Simulation summary

Task: estimate the HSE06 + Boltzmann transport with a constant mean free path result for YMoC$_2$ in No. 62 (r2SCAN-optimized geometry with lattice parameters b < a < c) (remark: not checked against measurements).
Answer: transverse orbital magnetoresistance Δρ/ρ at Bλ = 100 T nm (averaged over three axes) 2.2 %, transverse orbital magnetoresistance Δρ/ρ at Bλ = 1000 T nm (averaged over three axes) 57 %, ordinary (orbital) longitudinal magnetoresistance averaged over three axes at a field–mean-free-path product of 100 T nm 0.99 % and ordinary (orbital) longitudinal magnetoresistance averaged over three axes at a field–mean-free-path product of 1000 T nm 19 %

Task: estimate the vdW-DF2 result for SiH$_4$ on clean β-Mo$_2$N(001) (molecular adsorbate, areal density 0.69 nm⁻²) (remark: the same calculation in r2SCAN+rVV10 missed its lab check; the surface is metastable, as it has a lower form; at best metastable, as a reacted form is lower in r2SCAN+rVV10).
Answer: binding energy to the surface (negative if bound) -0.17 eV

Task: estimate the rev-vdW-DF2 result for substitutional Hf at the Sc site 2.6 Å below the Al/Sc-terminated Al$_3$Sc(111) surface (remark: this method missed its lab check on pure metals).
Answer: E$_{sub}$ (Hf replacing Sc, solid Hf and Sc as references) 0.18 eV and E$_{seg}$ (vs. equivalent site 4.9 Å deep, negative when this site is preferred) -0.01 eV

Q: What does rev-vdW-DF2 give for the reaction Ru(acac)2(CO)2* → Ru(acac)(CO)2* + acac* on Ru(0001) (acac: acetylacetonate) (remark: this method missed its lab check; DFT didn't follow the whole path)?
A: The E$_a$ from the adsorbed reactant is 0.70 eV and the saddle-point energy with respect to the gaseous reactant is -2.18 eV.

Q: What does optB88-vdW//rev-vdW-DF2 give for SiBr2N(CH3)2 adsorbed on Si-terminated ZrSi2(021) (axes c < a < b) (remark: the same calculation in rev-vdW-DF2 missed its lab check)?
A: The formation energy w.r.t. CH$_4$(g), NH$_3$(g), SiH$_4$(g), HBr(g) and H$_2$(g) is -1.68 eV.

Task: estimate the r2SCAN+rVV10 result for the reaction 1/2 H2(g) → H(surface) on Si(111) slab with H surface coverage of 11.7 atoms per square nanometre, built from the bare (2×2) surface with adatoms and rest atoms (1.53 nm² supercell) (remark: this method missed its lab check on metals; a rebuilt layer, which a real surface needn't reach).
Answer: mean ΔE$_{rxn}$ from zero up to this coverage -0.72 eV and interval-averaged reaction energy (coverage from 10.4/nm² to the current coverage) -0.15 eV

Q: What does HSE06 on r2SCAN+rVV10 geometries give for a free-standing (001) film of 2 cation layers cut from polar orthorhombic (Pca21) HfO2 (polar axis c, with 2 H2O taken up on each face per 26 Å² cell, faces named by its polarization as cut) (remark: the same calculation in r2SCAN+rVV10 missed its lab check; the film left that phase as it relaxed, and what it became depends on the search; rough, as the bare film leaves this phase)?
A: The total-energy change on adsorption per H$_2$O added to the pristine slab (negative if stabilizing) is -1.120 eV.

Task: estimate the r2SCAN ΔSCF on r2SCAN+rVV10 geometries result for a surface O atom (bonded to Si, and to Si of the adsorbate; 0.3 Å below the adsorbate-free surface's top heavy atom; one of 2 alike) beside the adsorbed product of the step O-H* + O-SiMe2(NMe2)* → (O)2SiMe2* + HNMe2 (earlier: SiMe2(NMe2)2 binds at O-H and loses NMe2 as HNMe2) on OH-terminated amorphous SiO$_2$ (4.1 OH nm⁻²) (areal coverage of 0.69 per square nanometer) (remark: its lab check passed, but had no case like this; one small patch, and a learned potential made the glass; the surface is metastable, as it has a lower form; the product may have lower forms).
Answer: O 1s core ionization energy (relative to the vacuum level of the surface with no adsorbate, calibrated using one experimental peak) 537.98 eV, E$_B$(O 1s) − E$_B$(substrate O 1s) -0.22 eV, initial-state component of the O 1s binding energy shift with respect to the substrate line -0.30 eV and final-state relaxation term in BE(O 1s) − BE(substrate O 1s) 0.08 eV

Q: What does optB88-vdW//r2SCAN+rVV10 give for the reaction Hf(OiPr)4 → Hf(OiPr)3* + OiPr* (Hf(OiPr)4 = tetraisopropoxohafnium) at a full inhibitor layer of acetic acid (bound by AcOH → C2H3O2* + ½ H2; 7.4 per nm²), less one molecule per cell, on clean W(110) (surface cell area 1.48 nm²) (remark: not checked against measurements; a higher saddle may lie on the way; the inhibitors move aside, over an unknown barrier)?
A: The apparent barrier (transition state vs. separated reactants) is 2.85 eV, the activation barrier relative to the adsorbed state is 3.87 eV and the increase in TS energy caused by the inhibitor, relative to the uninhibited surface, each at its best site is 5.90 eV.

Q: What does r2SCAN+rVV10 give for a B atom (in BCl; bonded to Cl, and to 2 O of the surface) of reacted BCl3 (split into BCl (on O) and 2 × Cl (on Zn)) on (0001)-oriented wurtzite-phase ZnO, surface-hydroxylated to 5.6 bridging OH groups/nm² (areal coverage of 0.92 per square nanometer) (remark: the slab has an unscreened polarization field; other products may be lower)?
A: The r(B-Cl) is 1.79 Å, the minimum B–O bond distance to the substrate is 1.30 Å, the longest adsorbate–surface B–O bond is 1.42 Å and the z − z(top heavy atom of the adsorbate-free surface) is 1.3 Å.

Q: What does PBE0-D3(BJ)//ωB97X-D3(BJ) give for the reaction Zn(SiH$_3$)$_2$(g) + e⁻ → Zn(SiH$_3$)(g) + SiH$_3$⁺(g) + 2e⁻ (remark: not checked against measurements)?
A: The 0 K thermochemical limit for the reaction is 10.97 eV.

Q: What does r2SCAN meta-GGA give for wurtzite ZnO with Mg on 66.7% of the cation sites ((0001) film at +2% biaxial strain, one quasi-random Mg32Zn16O48 cell, single domain) (remark: not checked against measurements)?
A: The piezoelectric coefficient e$_{33}$ is 2.19 C/m2, the piezoelectric coefficient e$_{31}$ is -0.63 C/m2, the piezoelectric coefficient e$_{15}$ is -0.32 C/m2 and the e31,f is -2.77 C/m2.

Q: What does r2SCAN-D4//ωB97X-D3(BJ) give for the process e⁻ + CHF$_2$CF$_2$CHF$_2$ → CHF$_2$CF$_2$ + CHF$_2$⁻ (dissociative attachment, gas phase) (parent molecule: 1,1,2,2,3,3-hexafluoropropane) (remark: not checked against measurements)?
A: The 0 K thermochemical limit for the reaction is 3.11 eV.

Task: estimate the ωB97X-D3(BJ) result for the first-order saddle point on the gas-phase protolysis pathway from SiHCl₃ + (CH₃)₂NNH₂ to SiCl₃NHN(CH₃)₂ + H₂ (singlet pathway).
Answer: Si···H separation in the bond undergoing cleavage 1.74 Å, Mayer bond order for the Si-H bond being cleaved 0.53, H···N separation in the bond undergoing cleavage 1.28 Å, Mayer bond order for the H-N bond being cleaved 0.38, bond-forming Si···N distance 1.84 Å and forming-bond Si-N Mayer BO 0.87

Q: What does LDA + Kubo-Greenwood on PBEsol geometries give for anti-site disordering in NiAl in No. 221 (S$_{LRO}$ = 0.00, versus 1 for the ordered crystal and 0 for random site occupancy, static ions, orientational average) (remark: not checked against measurements; the lattice partly rebuilt itself on relaxing; a cell changed shape, which a film might not allow)?
A: The ρ$_0$ is 86.5 μΩ·cm.

Q: What does r2SCAN+rVV10 give for a shorted SrRuO$_3$(001)/BaTiO$_3$(001)/SrRuO$_3$(001) MFM stack (tetragonal P4mm ferroelectric, SrO electrode termination) (abrupt interfaces, cubic perovskite SrRuO$_3$ strained to match a single-domain, TiO$_2$-terminated film of 17 cation planes, biaxial film strain -1%, planes numbered from the film face carrying negative bound charge) (remark: not checked against measurements)?
A: The average Bader charge of the cations in cation plane 1 is 2.30 e, the average Bader charge of the cations in cation plane 2 is 1.56 e, the average Bader charge of the cations in cation plane 3 is 2.30 e, the average Bader charge of the cations in cation plane 4 is 1.56 e, the average Bader charge of the cations in cation plane 5 is 2.29 e and the average Bader charge of the cations in cation plane 6 is 1.56 e.

Q: What does RPBE on rescaled r2SCAN geometries give for neutral Vac$_{Zr}$ in ZrC in No. 225 (after reconstruction, host C shifted off the ideal lattice positions, pure zirconium as the reference for the removed atom) (remark: not checked against measurements)?
A: The formation energy E$_f$ is 7.05 eV.

Q: What does r2SCAN+rVV10 give for a shorted MIM structure with iridium-terminated IrAl(001) plates and a (001)-oriented P4mm KNbO$_3$ insulator (17 cation planes thick, ending in NbO2, CsCl-type IrAl strained to fit the film, abrupt single-domain model, at the interface that the polarization points away from) (remark: not checked against measurements; the electrode is strained by up to 6.1%)?
A: The number of contacts per unit area between film O and electrode Ir atoms is 12.7 per nm², the d$_{min}$(O_film–Ir_electrode) is 2.11 Å, the average O–Ir contact length (O in the film, Ir in the electrode) is 2.11 Å, the number of contacts per unit area between film Nb and electrode Ir atoms is 25.4 per nm², the d$_{min}$(Nb_film–Ir_electrode) is 2.90 Å and the average Nb–Ir contact length (Nb in the film, Ir in the electrode) is 2.90 Å.

Task: estimate the DFT (PBEsol) result for polar o-ZrO$_2$ with 3.12% of the cations replaced by Sr and 1.56% of the O sites left vacant as compensation (film orientation (001), +1% biaxial strain, Zr$_{31}$SrO$_{63}$ simulation cell, one quasi-random structure) (remark: not checked against measurements).
Answer: a 5.319 Å, unit-cell parameter b 5.106 Å and lattice constant c 5.062 Å

Q: What does transition-state theory on r2SCAN+rVV10 give for the reaction Mo(NtBu)2(NMe2)2 → Mo(NtBu)2(NMe2)* + NMe2* (Mo(NtBu)2(NMe2)2 = bis(tert-butylimido)bis(dimethylamido)molybdenum) at a full inhibitor layer of 3-hexyne (bound by hexyne → C6H9* + ½ H2; 2.8 per nm²) on bare TiN(100) slab (1.78 nm² slab cell, gas phase at 10 Pa) (remark: not checked against measurements; a product has no bond to the surface, and might desorb; an unconfirmed saddle; its electronic state is in doubt; other bonds change too; the inhibitors move aside, over an unknown barrier; with estimated vibrations)?
A: The decadic logarithm of the reverse reaction rate constant, k in s⁻¹, at 250 °C is 1.0.

Q: What does rev-vdW-DF2//r2SCAN+rVV10 give for initially clean Al(110) after adsorption of 6.7 Br atoms per nm² (0.90 nm² supercell) (remark: r2SCAN+rVV10 missed its lab check on level shifts)?
A: The work function is 5.09 eV and the work function change relative to the unmodified surface is 0.83 eV.

Q: What does optB88-vdW on rev-vdW-DF2 geometries give for an ordered monolayer of the phosphonic acid C11H23O3P (R-PO(OH)2 → RPO3H* + ½ H2, R = undec-10-enyl) on clean Cu(111) (3.64 × 10¹⁴ molecules/cm², 1 per cell) (remark: this kind of calculation missed its lab check; such changes were mostly too negative; noisy by about 0.05 eV)?
A: The work function difference (coated minus uncoated) is -0.69 eV.

Q: What does r2SCAN ΔSCF on r2SCAN+rVV10 geometries give for a C atom (bonded to 3 H and Sn) of gaseous tris(dimethylamido)(methyl)tin (SnMe(NMe2)3) (isolated molecule)?
A: The C 1s photoelectron peak position on a vacuum-referenced binding-energy scale calibrated with one experimental line is 289.92 eV, the ΔBE(C 1s) vs. gas-phase CH$_4$ (reference C bonded to 4 H) is -0.92 eV, the C 1s initial-state shift vs. C bound to 4 H in CH$_4$(g) is 0.62 eV and the screening contribution to the C 1s binding energy shift with respect to C bound to 4 H atoms in gaseous CH$_4$ is -1.54 eV.

Task: estimate the ωB97M(2)//PBE0-D3(BJ) result for the gas-phase reaction PH2(NMe2) → PH2 + NMe2 (remark: not checked against measurements).
Answer: enthalpy of bond dissociation at 298 K 284.8 kJ mol⁻¹

Q: What does rev-vdW-DF2 give for CHCHCHCHCH adsorbed on Ir(111)?
A: The d(C_ads–Ir_surf), shortest is 2.06 Å and the max. C-C bond length (adsorbate) is 1.49 Å.

Task: estimate the ωB97M-V//ωB97X-D3(BJ) result for the gas-phase EI fragmentation pathway Mo(PF$_3$)$_2$ + e⁻ → [Mo(PF$_3$)]⁺ + PF$_3$ + 2e⁻ (remark: not checked against measurements; a ground state's spin is unsure).
Answer: 0 K thermochemical limit for the reaction 7.52 eV

Q: What does r2SCAN-D4//ωB97X-D3(BJ) give for the gas-phase dissociation GaF3(thf) → GaF2(thf) + F (thf: tetrahydrofuran) (remark: not checked against measurements)?
A: The bond dissociation energy at 0 K is 5.51 eV.

Q: What does LAK + Boltzmann transport with a constant relaxation time give for Ti2Ni-type Hf$_2$Co (relaxed using the r2SCAN functional) (remark: the same calculation in r2SCAN missed its lab check on Hall coefficients for a constant mean free path)?
A: The normal Hall coefficient at 295 K (low field, negative for n-type conduction) is -3.95 ×10⁻¹⁰ m³/C.

Q: What does PBE0-D3(BJ) give for the gas-phase reaction Mo(MeCp)(CO)2(NO) → Mo(MeCp)(CO)(NO) + CO (remark: this method missed its lab check)?
A: The enthalpy of bond dissociation at 298 K is 227.9 kJ mol⁻¹ and the reaction entropy change at 298 K, 1 bar is 153 J/(mol K).

Task: estimate the DFT (PBEsol) result for the band of the N-H stretch of weakly hydrogen-bonded NH bonded to two Si (one mode per cell) at the reacting site before the step N-H* + Hf(NMe2)4 → N-Hf(NMe2)3* + HNMe2 on β-phase Si$_3$N$_4$ (0001) surface with areal densities of 6.0 NH$_2$/nm² and 6.0 NH/nm² (1.5 nm² surface cell) (remark: such values missed their lab check in r2SCAN+rVV10).
Answer: ν̃_harm 3162 cm-1

Task: estimate the HISS result for oxygen vacancy with incorporated hydrogen near the interface between amorphous SiO$_2$ and the amorphous InGaZnO$_4$ beneath it (at a depth of 1.6 Å in amorphous SiO$_2$ from interface 1) (remark: one site in one model; shallow levels aren't counted; the passivant doesn't stay bonded at the defect).
Answer: stable charge state at the a-InGaZnO$_4$ VBM 3 e and equilibrium defect charge in the n-type limit, E$_F$ = E$_C$ of amorphous InGaZnO$_4$ 1 e

Q: What does r2SCAN+rVV10+SOC give for a pair of adjacent S vacancies in the same plane of a freestanding puckered SnS monolayer (remark: the same atoms are lower as another defect; such values missed their lab check)?
A: The (0/−1) defect level above the top of the valence band is 1.39 eV, the (0/−1) defect level below the bottom of the conduction band is 0.40 eV and the (0/-1) transition level referenced to vacuum is -3.57 eV.